First-principles data

1. non-crystalline In-Ga oxide of metal composition In:Ga = 2:1, O atom (bonded to 2 In and 2 Ga; 3.62 Å from the defect) at interstitial H (charge -1; as a hydroxyl; nearest metals In at 2.4 Å, In at 2.6 Å, In at 2.7 Å, In at 2.8 Å and Ga at 3.1 Å): r2SCAN meta-GGA (remark: not checked against measurements; a learned potential made the glass; metals trap two of the electrons, and in HSE06 such forms are almost never as stable as charge +1; without the cell's charged background, about 0.2 eV higher per unit of positive charge; with the core hole its sign may differ) initial-state oxygen 1s core-electron binding energy minus its mean value in the film without defects 0.50 eV, initial-state O 1s core-level binding energy shift relative to the same atom in the defect-free structure 0.13 eV
2. gas-phase ion-pair formation e⁻ + InMe(NCO) → InMe⁺ + NCO⁻ + e⁻: CCSD(T)//ωB97X-D3(BJ) (remark: not checked against measurements) minimum energy thermochemically required for the reaction at 0 K 6.41 eV
3. aq. reaction producing Si(CH3)3(OOH) + SiH3(OH) from Si(CH3)3(OSiH3) + H2O2, undissociated molecules at 1 mol/L in pure water, no explicit solvent: DLPNO-CCSD(T)/CBS//B3LYP-D4 plus ωB97M-V/SMD solvation (remark: checked against only a few measurements) Gibbs free energy of reaction at 25 °C 21.1 kJ mol⁻¹
4. gaseous InHEt2, name: diethylhydridoindium: binary-encounter-Bethe (BEB) theory on Hartree-Fock orbitals with an ωB97M-V threshold (remark: not checked against measurements) maximum total EI cross section 15.9 Å², electron energy at the ionization cross section maximum 74 eV
5. BePd2 [#139]: PBEsol + Boltzmann transport with electron-phonon scattering (remark: the same calculation in r2SCAN missed its lab check) phonon-limited electrical resistivity along a at 295 K 2.99 micro-ohm cm, ρph along the c axis at 295 K 5.24 micro-ohm cm, phonon-limited electrical resistivity at 295 K from the direction-averaged conductivity 3.49 micro-ohm cm, phonon-limited electron mean free path at 295 K, calculated as ρλ divided by the phonon-limited resistivity 24.4 nm
6. Si(100)-(2×1) surface made up of H–Si–Si–NH2 dimers with all NH2 groups on one side of the row, band of the Si-N stretch of NH2 bonded to Si (mixed with the motion of the slab's own bonds; 3 modes per cell) at the reacting site before the step N-H* + MoO2Cl2 → N-MoO2Cl* + HCl, 1.2 nm² cell: DFT (PBEsol) average length of the stretching bonds 1.751 angstrom
7. TiN(111):NH (one NH in each N site of the next layer to grow), reaction N-H* + MoO2Cl2 → N-MoO2Cl* + HCl, 0.93 nm² cell, gas at 10 Pa: transition-state theory on optB88-vdW//r2SCAN+rVV10 (remark: r2SCAN+rVV10 missed its lab check on sticking probabilities; crowded by its periodic images; the adsorbed molecule is an ion) Arrhenius Ea of the reaction from the adsorbed state at 250 °C 1.14 eV, log10[k(250 °C)/s⁻¹] for the adsorbed precursor state reacting 0.4
8. amorphous HfO2 with 6.7 OH/nm², reaction O-H* + HfCl4 → O-HfCl3* + HCl at a full inhibitor layer of trimethoxy(phenyl)silane (bound by SiPh(OMe)3 + H* → SiC8H11O2* + CH4O; 2.5 per nm²), less one molecule per cell,, 1.19 nm² cell: ωB97M-V//r2SCAN+rVV10 (remark: not checked against measurements; one patch of a glass that a learned potential made; the reference layer relaxed to a lower form) ETS − E(separated reactants) -0.92 eV, reaction barrier from the adsorbed state 1.88 eV, ΔETS, inhibited minus uninhibited surface, each at its best site 0.68 eV, ΔE, separated reactants → adsorbed products -1.99 eV, ΔE_rxn (separated reactants → separated products) -1.59 eV
9. gas-phase reaction Si(SH)3⁻ → Si(SH)2 + SH⁻: ωB97M-V//ωB97X-D3(BJ) (remark: not checked against measurements) ΔE of dissociation at 0 K 1.91 eV
10. amorphous In-Ga-Zn oxide (In:Ga:Zn = 1:3:6), O atom (bonded to 2 Ga; 3.88 Å from the defect) at an O vacancy (charge 0; the missing O was bonded to 2 Ga and 1 Zn; nearest metals Ga at 1.3 Å, Ga at 1.7 Å, Zn at 2.3 Å, Ga at 3.1 Å and Zn at 3.1 Å): LAK on r2SCAN geometries (remark: such values missed their lab check; a learned potential made the glass; the sign means little, as η is near 1) C_Q(¹⁷O) 4.92 MHz
11. an O vacancy in amorphous In-Ga-Zn oxide (In:Ga:Zn = 5:1:6), 162-atom sample no. 2: HSE06 (relaxed in HSE06) (remark: a learned potential made the glass; not checked against measurements; the RPA puts such levels lower in energy; corrected for the glass's own relaxation) defect level +2/0 below EC (positive = below the CBM), with each charge state at its minimum-energy site -0.31 eV
12. amorphous form of InGaZnO4, In atom (bonded to 5 O; 3.03 Å from the defect) at an O vacancy holding one H (charge -1; as H on metal; the missing O was bonded to 2 In and 1 Ga; nearest metals Ga at 2.1 Å, Ga at 2.3 Å, In at 2.6 Å, In at 2.8 Å and In at 3.5 Å): r2SCAN meta-GGA (remark: such values missed their lab check, which had only other elements; a learned potential made the glass; it may ionize in a larger cell; metals trap two of the electrons, and in HSE06 such forms are almost never as stable as charge +1) quadrupole coupling constant C_Q of ¹¹⁵In 100 MHz, electric field gradient asymmetry parameter 0.49
13. F-covered monoclinic ZrO2(-111), 18.0 F atoms/nm², ligand transfer F* + SiCl2(CH3)2 → Cl* + SiFCl(CH3)2, which hands Cl to a top Zr atom (originally bonded to 5 F and 3 O), 1.33 nm² cell: r2SCAN+rVV10 (remark: the product has a lower form; the starting site has a lower form; the surface is metastable, as it has a lower form) difference in zero-point vibrational energy between the separated products and the separated reactants 0.01 eV
14. isolated Rh atom adsorbed on the bare Ta termination of θ-TaN(0001): rev-vdW-DF2 adatom–Ta bond length (shortest) at the lowest-barrier diffusion transition state 2.46 angstrom, height above the topmost atom of the clean surface at the saddle point of the lowest-barrier hop 1.90 angstrom, Bader charge at the saddle point of the lowest-barrier hop -0.87 e, abs(ms) of the adatom from Hirshfeld partitioning, saddle point of the lowest-barrier hop 0.00 μ_B
15. 3C-SiC, V_Si, 3C polytype, charge +1, spin 1/2, about C2v symmetry, nucleus: C with 3 Si at 1.86 to 1.87 Å, 3.44 Å from the atom with the most spin, mean of 2 alike: r2SCAN on HSE06 geometries (remark: a lower, rearranged state exists; the state is in doubt; may be spin-contaminated) atomic spin population (Voronoi partitioning) -0.464 electrons
16. gaseous Ru(C6H6)2⁻, doublet, rearranged, anion of: bis(benzene)ruthenium: ωB97X-D3(BJ) (remark: the ion is at best metastable) net Hirshfeld charge on the Ru atom 0.31 e, Hirshfeld Nα − Nβ for the Ru atom 0.41
17. CuBaAs [#194], r2SCAN structure: DFT (PBEsol) (remark: without dispersion, so weakly bound layers or chains may lie too far apart; it has a gap, or nearly one, in some functional, so may be no metal) ρλ along the a axis at constant λ 96.2 ×10⁻¹⁶ Ω m², ρ₀λ product along c (constant mean free path approximation) 202 ×10⁻¹⁶ Ω m², resistivity times electron mean free path (same λ for all states, from the directional mean of the conductivity) 117 ×10⁻¹⁶ Ω m²
18. gas-phase dissociative electron attachment e⁻ + SbH2(OiPr) → SbH2 + OiPr⁻: CCSD(T)//ωB97X-D3(BJ) (remark: not checked against measurements) minimum energy thermochemically required for the reaction at 0 K 1.03 eV
19. amorphous SiO2 with 4.1 OH/nm², methanesulfonic acid adsorbed, 1.45 nm² cell: HSE06-D3(BJ)//r2SCAN+rVV10 (remark: not checked against measurements; one patch of a glass that a learned potential made; the slab has a lower form) ΔE_ads for the molecularly adsorbed state (negative = stable) -1.32 eV
20. an isolated pair of neutral Fe and Rb atoms, lowest electronic state found, head-on collision, by centre-of-mass energy: scalar-relativistic PBE0 (remark: not checked against measurements) r_min at 1000 eV 0.578 angstrom, r_min at 3000 eV 0.3997 angstrom
21. GaN [#216], Si_N at the (111) intrinsic stacking fault, charge -1: HSE06 on r2SCAN geometries (remark: not checked against measurements) dopant segregation energy at the site closest to the fault plane, taken from the side of the polar fault with the lower dopant energy, negative values meaning segregation is favored 0.231 eV, dopant segregation energy at the most favorable site near the fault, taken from the side of the polar fault with the lower dopant energy, negative values meaning segregation is favored 0.062 eV
22. gas-phase reaction MoOCl4 + Si(OSiH3)3 → MoOCl3 + SiCl(OSiH3)3, second reactant: a molecular model of an E′ centre, which is a threefold Si with an unpaired electron; surface modeled: silica: PBE0-D3(BJ)//ωB97X-D3(BJ) (remark: not checked against measurements) enthalpy of reaction at 298 K -289.0 kJ mol⁻¹
23. SiO2 on Si(001), Si dangling bond (backed by three Si, a model of the Pb1 centre) near the interface, 0.6 Å into the Si from interface 2, total charge 0, reaction: Si-H + HF → Si-F + H2: r2SCAN + transition-state theory with a kT/h prefactor (remark: one path at one site in one model; not checked against measurements) log10 of the forward rate constant (s⁻¹) from the ZPE-corrected barrier at 125 °C -4.9, log10 of the forward rate constant (s⁻¹) from the ZPE-corrected barrier at 400 °C 2.6
24. the aqueous cleavage of the Si-O bond of SiF3-OSiF3 (a cluster model of SiO2) by HF with H3O⁺, 3 further explicit waters, etchant at 1 mol/L, its parts already together, associative path: B3LYP-D4/C-PCM (remark: this method missed its lab check; rough, as its top isn't a saddle) ΔG at 25 °C from the lower to the upper of the two points defining the ωB97M-V barrier 25.4 kJ mol⁻¹
25. N-transfer step from adsorbed CH3N to the Cu(111) surface, CH3N* → CH3* + N*: rev-vdW-DF2 C-N separation at the saddle point for the dissociating bond 2.21 angstrom, imaginary frequency of the transition state (magnitude, rigid slab) 280 cm^-1, transition-state net Bader charge of the adsorbate -0.82 e, E_ZPE(TS) − E_ZPE(IS) -0.10 eV
26. β-Si3N4(0001) with 6.0 OH and 6.0 NH per nm², reaction AcOH → OAc* + H* (by O-H scission, opening one of the surface's Si-N bonds; AcOH = acetic acid), 1.50 nm² cell, gas at 10 Pa: transition-state theory on rev-vdW-DF2//r2SCAN+rVV10 (remark: this method missed its lab check on sticking probabilities; a higher saddle may lie on the way; a lower path may exist; the slab has a lower form; with estimated vibrations) log10[k(250 °C)/s⁻¹] for the adsorbed precursor state reacting -4.9
27. cation-codoped polar orthorhombic ZrO2 containing Lu (6.25% of cation sites) and Nb (6.25% of cation sites), stress-free, one quasi-random Zr28Lu2Nb2O64 cell, lowest unconstrained path found for polarization reversal in 32 formula units: r2SCAN meta-GGA (remark: not checked against measurements; its saddle is one of uniform reversal) ΔEsw (switching barrier) 31.4 meV per formula unit
28. the gas-phase dissociative ionization e⁻ + Si(vinyl)3 → Si(vinyl)2 + C2H3⁺ + 2 e⁻: CCSD(T)//ωB97X-D3(BJ) (remark: not checked against measurements) minimum energy thermochemically required for the reaction at 0 K 11.56 eV
29. O_i defect in amorphous In-Zn oxide, cation ratio In:Zn = 1:5, at a site where it rests at charge 0 as a peroxide ion, with O bonded to Zn at 1.99 Å, Zn at 2.01 Å, Zn at 2.30 Å, and O bonded to Zn at 1.96 Å, Zn at 2.05 Å: r2SCAN meta-GGA (remark: a learned potential made the glass; not checked against measurements, and a related check on crystals missed; a single hole may be bound too weakly; one site in one model; in a larger cell the conduction band may take its electrons) trap depth Ec − Et (-/2-) 0.35 eV, trap level Et − Ev (-/2-) 0.51 eV
30. GaAl7N8 [Cm], Zr on Ga's site, an ordered alloy: DD-RSH-CAM (remark: a lower state may be missing; this method missed its lab check on levels) emission FWHM at 300 K for hole capture in charge state 0 0.63 eV
31. gas-phase reaction Pd(MeCp)(allyl) → Pd(allyl) + MeCp: a collision-limit estimate on PBE0-D3(BJ) (remark: not checked against measurements) upper-bound log10 k(p→∞) at 200 °C, with k in s⁻¹ -12.1, upper-bound log10 k(p→∞) at 300 °C, with k in s⁻¹ -6.4, upper-bound log10 k(p→∞) at 400 °C, with k in s⁻¹ -2.4
32. ordered Hf0.5Zr0.5O2 [#7], N_i, polar orthorhombic phase, Hf and Zr in alternate (001) planes, charge 0, spin 1/2, about C1 symmetry, nucleus: O with 2 Zr at 2.01 to 2.22 Å and 1 Hf at 2.14 Å, 2.53 Å from the atom with the most spin: r2SCAN on HSE06 geometries (remark: in a test radical the isotropic part was over 25% off the all-electron value) ¹⁷O A_iso -11.4 MHz, uniaxial hyperfine constant b of the oxygen-17 nucleus (A∥ = a + 2b) -5.40 MHz